Relaxed structures from a DFT study of interstitial H near the interface of amorphous ZrO2 on amorphous Al2O3

They can include metastable forms and reference structures, such as a clean host or a free molecule. Learned potentials proposed many of the starting structures, and made any amorphous part.

A periodic cell (Al52HO158Zr40, charge +1), relaxed in r2SCAN:
251
Lattice="11 0 0 0 11 0 0 0 23.5601" pbc="T T T"
O 0.71 4.514 0.128
Al 3.284 7.126 0.07
Zr 0.019 6.553 0.157
Zr 1.082 9.456 0.355
O 2.335 0.132 0.54
Zr 4.628 2.363 0.492
O 9.622 3.104 0.505
O 3.739 5.405 0.54
O 7.039 7.212 0.543
Zr 8.147 1.819 0.842
O 10.068 8.276 1.044
Zr 8.015 8.879 1.066
Zr 4.381 9.925 1.095
O 1.651 7.557 1.26
O 4.353 7.78 1.433
O 8.554 10.928 1.391
O 0.853 1.938 1.645
O 7.436 4.954 1.606
O 6.263 9.833 1.679
O 4.346 1.066 1.935
Zr 5.371 5.815 1.884
O 4.995 3.675 2.018
O 10.233 5.86 2.11
Zr 0.01 3.82 2.159
O 0.743 9.816 2.362
O 6.937 1.614 2.556
Zr 2.035 0.599 2.766
O 3.313 9.866 2.754
O 1.629 4.308 3.068
Zr 10.636 8.036 3.052
O 8.465 8.937 3.104
Zr 2.958 7.898 3.285
Zr 8.276 5.322 3.429
O 3.938 6.127 3.375
O 6.637 6.698 3.365
Zr 7.41 10.786 3.447
Zr 5.186 2.354 3.627
O 9.488 3.584 3.562
O 1.242 7.038 3.904
O 3.297 1.564 4.095
O 9.068 0.717 4.179
O 6.933 3.902 4.223
O 9.38 6.953 4.382
O 6.04 9.555 4.434
O 0.962 0.75 4.46
Zr 2.661 4.978 4.627
O 4.4 3.882 4.704
Zr 7.449 7.949 4.875
O 10.905 8.953 4.945
Zr 8.363 2.486 5.03
O 6.5 1.398 5.094
O 3.422 8.372 5.172
Zr 10.4 10.819 5.529
O 1.802 3.389 5.641
O 8.469 9.659 5.643
O 7.518 5.966 5.681
Zr 2.338 1.401 5.982
Zr 5.814 4.755 5.994
Zr 10.884 7.146 6.078
O 1.587 5.92 6.167
Zr 4.77 9.453 6.156
O 4.159 0.425 6.281
O 10.03 1.945 6.274
O 10.184 5.164 6.283
O 4.142 5.9 6.437
O 7.709 3.447 6.712
O 6.494 8.309 6.654
O 1.299 10.851 6.761
O 4.867 3.258 7.197
Zr 0.735 4.125 7.223
Zr 5.75 1.42 7.477
Zr 8.491 5.24 7.541
O 1.091 8.092 7.452
O 7.783 0.807 7.644
O 9.368 7.32 7.635
Zr 7.815 9.694 7.586
O 9.929 10.455 7.581
Zr 2.869 6.912 7.686
O 1.579 2.318 7.908
O 5.824 10.353 7.924
O 6.423 5.307 7.965
O 3.754 8.755 7.966
Zr 9.555 1.616 8.263
O 10.007 3.737 8.425
O 1.535 5.459 8.549
Zr 0.758 9.879 8.466
O 4.004 1.017 8.876
Zr 5.097 4.233 9.043
O 6.19 2.434 9.235
O 4.1 6.076 9.423
O 0.011 0.747 9.524
O 8.401 9.29 9.495
O 8.601 5.592 9.569
Zr 4.322 10.057 9.55
Zr 2.258 1.791 9.791
O 3.217 3.659 9.776
O 2.207 10.446 9.824
Zr 9.479 7.454 9.918
O 0.067 8.726 10.049
O 8.936 2.179 10.131
O 5.799 8.513 10.159
O 2.295 7.426 10.285
Zr 2.118 5.354 10.505
O 0.827 3.713 10.637
Zr 9.608 4.062 10.631
O 5.853 10.974 10.674
Zr 5.645 1.907 11.134
O 5.6 4.066 11.08
O 10.669 6.075 11.092
Zr 4.499 7.284 11.086
Zr 7.297 9.63 11.199
Zr 10.194 0.857 11.474
O 3.722 1.605 11.451
O 3.694 9.134 11.46
O 8.475 7.86 11.605
Zr 1.576 8.962 11.585
O 1.303 1.443 11.761
O 8.223 0.355 11.946
O 8.255 4.472 12.149
O 3.267 5.926 12.2
O 6.191 6.58 12.212
O 10.189 2.738 12.278
Al 6.533 4.846 12.293
O 10.956 10.112 12.302
Al 0.9 3.18 12.369
Al 2.754 1.227 12.917
Al 10.793 6.293 12.872
O 6.485 2.126 12.959
O 1.154 7.47 13.023
Al 7.574 7.361 13.129
O 0.713 4.799 13.198
O 6.979 9.112 13.172
O 2.126 10.471 13.402
Al 8.123 1.349 13.534
O 2.243 2.909 13.54
O 9.127 6.326 13.691
O 4.263 0.644 13.824
Al 2.77 6.595 13.806
O 9.828 0.749 13.863
O 6.634 4.634 14.055
Al 8.421 4.565 14.147
O 3.576 8.193 14.136
Al 0.334 10.681 14.063
Al 5.633 1.534 14.42
Al 3.595 10.017 14.431
O 8.659 2.833 14.467
O 7.04 0.47 14.732
O 4.399 5.869 14.662
Al 1.547 4.091 14.836
Al 6.867 9.697 14.848
O 6.789 7.328 14.91
O 0.873 1.204 15.066
Al 10.239 2.132 15.088
O 1.966 5.835 15.248
Al 4.924 7.537 15.185
Al 5.411 4.618 15.311
O 10.828 9.647 15.402
O 10.846 3.843 15.478
O 5.195 9.496 15.451
O 5.227 2.819 15.575
O 8.241 9.179 15.833
O 8.438 5.214 15.968
O 3.068 10.791 15.956
Al 8.212 7.312 16.088
Al 2.195 1.334 16.221
O 2.401 3.191 16.165
O 9.986 7.083 16.39
O 9.665 1.23 16.503
Al 9.344 10.426 16.531
Al 10.254 5.192 16.603
Al 0.063 8.456 16.688
O 4.309 7.353 16.849
Al 2.282 6.258 16.988
O 5.854 4.89 17.065
Al 4.351 10.3 17.175
Al 5.507 2.405 17.341
O 1.634 7.924 17.34
O 5.299 0.73 17.464
O 7.252 2.85 17.54
Al 7.644 4.66 17.501
O 0.727 5.508 17.534
Al 8.526 1.665 17.742
O 7.352 7.149 17.672
O 10.35 9.694 17.82
O 8.039 10.984 17.789
O 2.458 1.545 17.933
Al 2.515 3.389 17.957
Al 5.605 7.609 17.997
O 9.581 4.374 18.105
O 3.19 5.17 18.078
O 5.543 9.334 18.199
O 2.984 10.075 18.405
O 4.396 3.152 18.597
Al 4.898 4.967 18.633
Al 2.13 8.662 18.874
Al 6.91 10.224 18.855
O 1.146 3.55 19.132
Al 0.137 5.059 19.207
O 7.605 5.109 19.249
O 9.132 2.055 19.324
Al 2.64 0.51 19.437
O 5.297 6.572 19.364
Al 8.013 6.945 19.441
Al 10.667 10.374 19.427
O 0.822 0.637 19.739
O 9.743 6.837 19.656
O 7.693 8.843 19.675
Al 8.806 3.835 19.769
O 0.678 8.992 19.848
O 6.693 0.436 20.217
O 1.122 6.239 20.166
O 3.046 7.918 20.159
Al 0.958 2.313 20.38
O 2.714 1.998 20.473
O 5.337 4.414 20.459
Al 3.952 3.203 20.569
Al 0.008 7.551 20.598
O 9.432 10.79 20.599
Al 8.251 1.277 20.709
O 10.244 4.239 20.738
O 3.696 10.643 20.788
Al 2.691 6.308 20.989
O 7.828 3.035 21.058
Al 5.708 6.072 21.173
O 7.255 6.952 21.166
Al 5.255 0.299 21.318
O 2.974 4.526 21.338
Al 7.24 8.688 21.367
Al 3.956 8.869 21.373
O 5.037 2.194 21.592
O 5.656 9.383 21.619
Al 6.357 3.45 21.829
O 4.321 6.959 21.94
O 0.422 2.406 22.094
O 0.053 8.08 22.306
Al 9.473 10.627 22.351
O 8.367 0.986 22.505
Al 10.328 3.857 22.537
O 6.359 5.055 22.599
O 1.942 6.357 22.648
O 8.35 9.28 22.604
O 9.386 5.506 22.946
O 3.116 8.924 23.046
Al 2.469 4.555 23.099
O 0.015 10.969 23.096
O 5.3 0.318 23.187
H 6.212 0.098 23.433
O 2.748 2.782 23.436
Al 1.258 1.53 23.475
O 6.571 2.692 23.502
Al 7.721 5.682 23.532

A periodic cell (Al52HO158Zr40, charge -1), relaxed in r2SCAN:
251
Lattice="11 0 0 0 11 0 0 0 23.5601" pbc="T T T"
O 0.698 4.472 0.122
Al 3.315 7.096 0.073
Zr 0.054 6.516 0.173
Zr 1.128 9.409 0.333
Zr 4.613 2.235 0.436
O 9.473 3.232 0.506
O 3.761 5.359 0.523
O 7.101 7.225 0.491
O 2.31 0.121 0.603
Zr 8.125 1.716 0.695
Zr 8.076 8.855 1.036
Zr 4.467 9.969 1.041
O 10.128 8.251 1.054
O 1.704 7.501 1.264
O 4.378 7.729 1.426
O 8.521 10.866 1.491
O 0.772 1.884 1.607
O 7.408 4.984 1.621
O 6.292 9.729 1.724
Zr 5.347 5.756 1.9
O 4.381 1.042 2.012
O 4.962 3.659 2.045
Zr 10.931 3.743 2.123
O 10.192 5.824 2.121
O 0.757 9.769 2.376
O 6.987 1.628 2.613
Zr 2.036 0.549 2.746
O 3.328 9.849 2.72
O 1.572 4.262 3.027
Zr 10.642 8.011 3.066
O 8.508 8.878 3.121
Zr 2.967 7.898 3.228
Zr 7.402 10.76 3.327
Zr 8.279 5.317 3.423
O 3.921 6.109 3.382
O 6.632 6.678 3.402
Zr 5.157 2.373 3.608
O 9.464 3.552 3.587
O 1.266 6.985 3.885
O 3.248 1.574 4.096
O 6.921 3.921 4.242
O 8.979 0.636 4.311
O 9.401 6.921 4.419
O 0.93 0.711 4.457
O 6.097 9.598 4.485
Zr 2.585 4.976 4.552
O 4.353 3.901 4.718
Zr 7.459 7.935 4.892
Zr 8.316 2.465 5.04
O 10.967 8.931 4.953
O 3.436 8.386 5.143
O 6.394 1.517 5.229
O 1.756 3.389 5.626
Zr 10.399 10.776 5.556
O 7.513 5.97 5.733
O 8.58 9.482 5.754
Zr 2.302 1.405 5.949
Zr 5.789 4.759 5.988
Zr 10.874 7.137 6.095
Zr 4.76 9.456 6.139
O 1.583 5.916 6.168
O 4.115 0.422 6.298
O 10.043 1.953 6.29
O 10.178 5.155 6.304
O 4.168 5.941 6.474
O 7.722 3.44 6.739
O 6.47 8.313 6.675
O 1.29 10.851 6.783
O 4.838 3.279 7.211
Zr 0.73 4.122 7.219
Zr 5.745 1.435 7.408
O 1.087 8.094 7.468
O 7.785 0.796 7.608
Zr 8.48 5.227 7.559
Zr 7.798 9.685 7.604
O 9.932 10.467 7.629
Zr 2.873 6.911 7.677
O 9.398 7.277 7.705
O 1.591 2.331 7.916
O 5.808 10.379 7.931
O 6.42 5.301 7.987
O 3.741 8.763 7.973
Zr 9.547 1.614 8.251
O 10.012 3.736 8.45
Zr 0.761 9.875 8.475
O 1.538 5.46 8.554
O 3.989 1.025 8.908
Zr 5.094 4.232 9.041
O 6.183 2.432 9.219
O 4.088 6.079 9.437
O 0.024 0.77 9.538
O 8.393 9.277 9.507
Zr 4.318 10.067 9.54
O 8.581 5.575 9.603
Zr 2.251 1.79 9.791
O 3.212 3.66 9.805
O 2.2 10.439 9.848
Zr 9.48 7.439 9.924
O 8.927 2.17 10.139
O 0.059 8.73 10.071
O 5.793 8.51 10.162
O 2.289 7.431 10.318
Zr 2.115 5.351 10.503
Zr 9.604 4.05 10.63
O 0.817 3.719 10.654
O 5.847 10.968 10.694
Zr 5.631 1.908 11.112
O 5.607 4.066 11.082
O 10.669 6.075 11.1
Zr 4.484 7.29 11.092
Zr 7.291 9.623 11.205
Zr 10.195 0.854 11.474
O 3.716 1.608 11.476
O 3.695 9.141 11.473
O 8.467 7.856 11.617
Zr 1.574 8.97 11.592
O 1.294 1.446 11.779
O 8.225 0.345 11.951
O 8.26 4.474 12.165
O 3.258 5.919 12.209
O 6.183 6.582 12.217
O 10.18 2.731 12.289
Al 6.537 4.851 12.29
O 10.941 10.109 12.322
Al 0.888 3.183 12.38
Al 2.742 1.234 12.931
Al 10.787 6.294 12.877
O 6.467 2.115 12.953
O 1.144 7.469 13.039
Al 7.566 7.362 13.136
O 0.696 4.798 13.216
O 6.97 9.111 13.181
O 2.112 10.47 13.399
Al 8.111 1.35 13.53
O 2.23 2.915 13.553
O 9.126 6.335 13.701
Al 2.756 6.591 13.81
O 4.232 0.654 13.865
O 9.813 0.745 13.881
Al 8.422 4.569 14.144
O 6.638 4.651 14.052
O 3.556 8.192 14.13
Al 0.319 10.678 14.079
Al 5.616 1.542 14.431
Al 3.572 10.01 14.429
O 8.647 2.835 14.47
O 7.029 0.476 14.729
O 4.394 5.885 14.655
Al 1.538 4.083 14.855
O 6.782 7.325 14.919
Al 6.861 9.707 14.852
O 0.864 1.201 15.075
Al 10.227 2.13 15.096
Al 4.913 7.551 15.177
Al 5.417 4.649 15.307
O 1.967 5.826 15.261
O 5.182 9.487 15.429
O 10.826 9.655 15.44
O 5.202 2.867 15.54
O 10.834 3.841 15.485
O 8.244 9.181 15.82
O 8.434 5.229 15.967
O 3.003 10.727 15.959
Al 8.21 7.317 16.091
Al 2.186 1.305 16.24
O 2.382 3.168 16.179
O 9.983 7.094 16.412
O 9.653 1.234 16.512
Al 9.335 10.429 16.55
Al 10.246 5.195 16.613
Al 0.051 8.472 16.741
O 4.294 7.372 16.842
Al 2.273 6.257 17.004
O 5.857 4.931 17.06
Al 4.322 10.278 17.159
O 5.245 0.74 17.273
Al 5.473 2.408 17.294
O 1.618 7.918 17.378
O 7.212 2.857 17.465
Al 7.644 4.652 17.497
O 0.724 5.495 17.536
Al 8.466 1.664 17.709
O 7.356 7.187 17.682
O 7.991 10.982 17.745
O 2.489 1.524 17.945
O 10.327 9.719 17.866
Al 2.527 3.369 17.968
Al 5.598 7.614 17.987
O 9.568 4.368 18.093
O 3.195 5.16 18.071
O 5.547 9.343 18.175
O 2.982 10.058 18.412
O 4.411 3.148 18.579
Al 4.906 4.97 18.639
Al 2.116 8.662 18.916
Al 6.909 10.211 18.857
O 1.149 3.53 19.131
Al 0.146 5.047 19.215
O 7.603 5.114 19.241
O 9.006 2.084 19.291
O 5.291 6.585 19.352
Al 8.031 6.971 19.438
Al 2.683 0.49 19.469
Al 10.65 10.396 19.502
O 9.762 6.823 19.636
O 0.85 0.633 19.738
O 7.757 8.895 19.693
Al 8.799 3.843 19.781
O 0.652 8.988 19.874
O 6.592 0.466 20.101
O 1.151 6.231 20.149
O 3.05 7.927 20.187
Al 0.983 2.3 20.395
O 5.349 4.43 20.444
O 2.74 1.993 20.482
Al 3.987 3.195 20.58
Al 0.016 7.521 20.612
O 9.424 10.941 20.647
Al 8.123 1.276 20.674
O 10.253 4.248 20.72
O 3.768 10.629 20.767
Al 2.713 6.298 21.004
O 7.886 3.061 21.139
O 7.272 6.999 21.125
Al 5.743 6.09 21.163
O 2.986 4.505 21.329
Al 5.318 0.287 21.446
Al 7.328 8.733 21.41
Al 4 8.882 21.387
O 5.09 2.215 21.581
O 5.718 9.383 21.678
Al 6.38 3.466 21.877
O 4.346 6.947 21.933
O 0.386 2.397 22.087
O 0.097 7.972 22.314
O 7.856 0.802 22.4
Al 9.451 10.844 22.445
Al 10.292 3.862 22.536
O 6.416 5.095 22.563
O 8.505 9.29 22.612
O 1.973 6.307 22.657
O 0.231 10.79 22.798
O 9.405 5.538 22.913
O 3.136 8.901 23.042
Al 2.475 4.509 23.101
O 5.024 0.345 23.221
Al 1.236 1.46 23.439
O 2.724 2.733 23.417
H 9.756 1.079 23.558
O 6.515 2.773 23.554
Al 7.755 5.67 23.551

A periodic cell (Al52HO158Zr40, charge +1), relaxed in r2SCAN:
251
Lattice="11 0 0 0 11 0 0 0 23.5601" pbc="T T T"
O 0.721 4.527 0.119
Zr 0.018 6.548 0.201
Zr 1.081 9.476 0.312
O 2.337 0.134 0.478
Zr 4.619 2.358 0.521
O 9.62 3.107 0.52
O 3.861 5.363 0.497
O 6.942 7.167 0.55
Zr 8.122 1.831 0.832
O 9.882 8.188 1.011
Zr 7.919 8.852 1.05
Zr 4.32 9.943 1.105
O 8.484 10.924 1.354
O 1.363 7.645 1.462
O 4.295 7.75 1.46
O 0.852 1.94 1.627
O 7.439 4.928 1.61
O 6.187 9.816 1.699
O 4.297 1.034 1.948
Zr 5.408 5.773 1.938
O 4.981 3.647 2.068
O 10.203 5.78 2.105
Zr -0.001 3.81 2.178
O 0.573 9.965 2.252
O 6.891 1.609 2.527
O 3.166 9.818 2.715
Zr 1.971 0.605 2.772
O 1.653 4.307 3.04
Zr 10.623 8.148 2.953
O 8.438 8.972 3.089
Zr 2.939 7.843 3.293
Zr 8.319 5.333 3.429
O 3.939 6.086 3.397
O 6.665 6.698 3.361
Zr 7.391 10.797 3.423
O 9.52 3.587 3.623
Zr 5.171 2.304 3.659
O 1.18 7.039 3.974
O 3.271 1.551 4.107
O 9.03 0.706 4.208
O 6.958 3.915 4.229
O 9.417 6.986 4.335
O 6.054 9.584 4.448
O 0.936 0.76 4.474
Zr 2.705 4.869 4.628
O 4.43 3.83 4.76
O 10.952 9.039 4.833
Zr 7.475 7.96 4.881
O 6.494 1.415 5.099
Zr 8.352 2.496 5.069
O 3.424 8.365 5.141
O 1.736 3.349 5.63
Zr 10.37 10.824 5.556
O 7.553 5.987 5.688
O 8.514 9.585 5.704
Zr 0.102 7.152 5.831
Zr 2.33 1.381 6.007
Zr 5.866 4.743 6.023
O 1.691 5.864 6.142
Zr 4.778 9.435 6.164
O 4.173 0.41 6.29
O 10.033 1.948 6.297
O 10.224 5.382 6.434
O 4.201 5.891 6.475
O 6.455 8.279 6.629
O 7.756 3.506 6.726
O 1.305 10.828 6.769
O 4.918 3.23 7.218
Zr 0.721 4.125 7.246
O 1.038 8.039 7.407
Zr 5.761 1.362 7.513
O 7.784 0.767 7.629
Zr 8.479 5.339 7.604
O 9.94 10.434 7.602
Zr 2.899 6.873 7.704
Zr 7.854 9.54 7.66
O 1.607 2.329 7.915
O 8.967 7.52 7.874
O 6.426 5.306 7.998
O 3.714 8.741 7.955
O 5.832 10.293 7.958
Zr 9.522 1.597 8.28
O 10.008 3.738 8.432
O 1.56 5.435 8.548
Zr 0.75 9.841 8.467
O 3.988 0.981 8.881
Zr 5.1 4.199 9.056
O 6.184 2.393 9.271
O 4.109 6.055 9.432
O 0.018 0.747 9.526
O 8.602 5.581 9.63
O 8.455 9.489 9.636
Zr 4.311 10.031 9.555
Zr 2.249 1.769 9.802
O 3.219 3.644 9.788
O 2.195 10.419 9.839
Zr 9.424 7.501 9.968
O 8.934 2.177 10.144
O 0.071 8.706 10.055
O 5.812 8.498 10.159
O 2.298 7.412 10.272
Zr 2.121 5.345 10.515
Zr 9.611 4.064 10.649
O 0.823 3.715 10.655
O 5.789 10.963 10.725
O 5.606 4.058 11.096
O 10.654 6.084 11.113
Zr 4.511 7.267 11.091
Zr 5.636 1.901 11.175
Zr 7.266 9.671 11.252
Zr 10.173 0.845 11.476
O 3.704 1.616 11.464
O 3.692 9.104 11.472
O 8.412 7.878 11.64
Zr 1.571 8.95 11.584
O 1.287 1.433 11.774
O 8.184 0.401 11.987
O 8.256 4.468 12.186
O 3.255 5.926 12.208
O 6.171 6.567 12.244
O 10.181 2.723 12.294
Al 6.531 4.834 12.319
O 10.943 10.104 12.309
Al 0.889 3.173 12.382
Al 2.74 1.225 12.927
Al 10.779 6.293 12.887
O 6.467 2.149 13
O 1.149 7.465 13.034
O 0.692 4.793 13.219
Al 7.54 7.369 13.16
O 6.948 9.122 13.222
O 2.118 10.465 13.414
O 2.237 2.912 13.549
Al 8.114 1.365 13.568
O 9.111 6.343 13.716
O 4.257 0.641 13.829
Al 2.755 6.598 13.815
O 9.812 0.74 13.889
O 6.623 4.627 14.084
Al 0.322 10.678 14.067
Al 8.414 4.571 14.167
O 3.567 8.192 14.155
Al 5.615 1.536 14.441
Al 3.586 10.017 14.444
O 8.659 2.84 14.496
O 4.381 5.855 14.672
O 7.024 0.485 14.771
Al 1.535 4.099 14.844
O 6.768 7.316 14.935
Al 6.851 9.714 14.886
O 0.872 1.208 15.06
Al 10.241 2.135 15.098
Al 4.909 7.525 15.193
Al 5.393 4.605 15.33
O 1.949 5.843 15.263
O 10.824 9.652 15.417
O 10.844 3.847 15.506
O 5.179 9.5 15.483
O 5.212 2.8 15.618
O 8.232 9.18 15.85
O 8.432 5.22 15.985
O 3.074 10.814 15.97
Al 8.21 7.307 16.085
Al 2.183 1.347 16.224
O 2.391 3.2 16.173
O 9.981 7.087 16.402
O 9.685 1.238 16.522
Al 9.34 10.434 16.539
Al 10.25 5.199 16.623
Al 0.052 8.46 16.702
O 4.282 7.335 16.854
Al 2.278 6.27 16.998
O 5.84 4.895 17.078
Al 4.333 10.297 17.194
Al 5.507 2.384 17.38
O 1.624 7.935 17.357
Al 7.628 4.682 17.52
O 5.319 0.701 17.555
O 7.247 2.86 17.574
O 0.716 5.533 17.566
Al 8.539 1.684 17.747
O 7.347 7.138 17.669
O 8.029 0.01 17.777
O 10.337 9.696 17.834
O 2.436 1.551 17.939
Al 2.494 3.395 17.965
Al 5.596 7.593 17.986
O 9.568 4.387 18.124
O 3.167 5.171 18.096
O 5.511 9.311 18.203
O 2.964 10.084 18.422
O 4.372 3.145 18.597
Al 4.871 4.959 18.633
Al 6.855 10.27 18.813
Al 2.108 8.672 18.891
O 1.124 3.563 19.141
Al 0.119 5.077 19.233
O 9.156 2.052 19.333
O 7.598 5.131 19.274
Al 2.613 0.526 19.443
O 5.284 6.563 19.352
Al 8.024 6.98 19.426
Al 10.643 10.376 19.442
O 7.682 8.886 19.625
O 0.798 0.642 19.746
O 9.75 6.856 19.66
Al 8.79 3.836 19.774
O 0.662 8.999 19.872
O 6.676 0.448 20.215
O 3.021 7.922 20.181
O 1.094 6.229 20.253
Al 0.918 2.322 20.379
O 5.305 4.408 20.449
O 2.679 2.013 20.482
Al 3.918 3.213 20.585
Al 10.994 7.566 20.634
O 9.41 10.782 20.619
Al 8.242 1.273 20.698
O 10.222 4.237 20.752
O 3.671 10.667 20.797
O 7.788 3.016 21.02
Al 2.679 6.316 21.022
Al 5.765 6.061 21.115
O 7.266 7.004 21.133
Al 5.241 0.32 21.322
Al 7.227 8.738 21.313
Al 3.949 8.908 21.348
O 2.952 4.545 21.366
O 5.007 2.197 21.598
O 5.64 9.409 21.591
Al 6.338 3.442 21.815
O 4.386 6.955 21.895
O 0.41 2.413 22.101
O 0.081 8.09 22.344
Al 9.431 10.635 22.377
O 8.353 1.015 22.499
O 6.426 5.056 22.526
Al 10.327 3.869 22.552
O 8.289 9.298 22.603
O 2.024 6.414 22.756
O 9.386 5.514 22.956
Al 2.489 4.566 23.132
O 3.156 8.893 23.053
O 10.992 10.968 23.082
O 5.286 0.319 23.197
H 6.189 0.079 23.455
Al 1.262 1.541 23.461
O 6.544 2.713 23.5
O 2.751 2.792 23.452
Al 7.719 5.671 23.54
Al 3.532 7.084 23.515
